In₅GaP₂Sb₄ (Pmm2, no. 25), Cd_In defect (site 4 of 5), 1 in 10 | HSE06 hybrid DFT | calculated energy separation between the highest filled and lowest empty states 0.000 eV
MgNiAu₆ (P4/mmm, no. 123), Mg_Au[0] defect (site 1 of 2), 32-atom cell, from the pure elements | DFT-LDA (remark: doubtful: it includes the strain energy of another functional's geometry) | energy of formation -1.1 eV
TiGeO₄(100) (I4̄m2, no. 119), 3.7 Å film | DFT-LDA (remark: doubtful: it includes the strain energy of another functional's geometry) | E_surf 0.9 J/m²
Rb₂PtH₆(110) (Fm3̄m, no. 225), 6.0 Å film | TPSS (remark: doubtful: it includes the strain energy of another functional's geometry) | E_surf 0.2 J/m²